formula; system; theory; remark; vacancy binding energy, Eb, with a neighbouring Cu vacancy (positive if attractive) [eV]
Cu-site Ge in amorphous Cu50Zr50; averaged over sites; r²SCAN; "not checked against measurements; a learned potential made the glass; only 2 sites gave a value; sites were chosen for an easy hop of the host's atom"; 0.06